DFT results

| Formula | Symmetry | Case | Functional | Result |
|---|---|---|---|---|
| ZnAgIn | P4/nmm | on the lattice of AuAgIn | r2SCAN+SOC | density of states within about 0.2 eV of the Fermi level 0.245 states/eV per atom |
| tetragonal ordered ZnSe0.125Te0.875 | P-42m | - | Stillinger-Weber (force field) | lowest optical phonon at the zone centre (negative if imaginary) 56.62 cm⁻¹ |
| ZnScInSSe3 | P1 | - | r2SCAN | energy of formation -1.11 eV/atom |
| tetragonal MoRuNi2 | I-4m2 | - | WC | density of states within about 0.2 eV of the Fermi level 1.010 states/eV per atom; mean Fermi velocity 2.655 10⁵ m/s |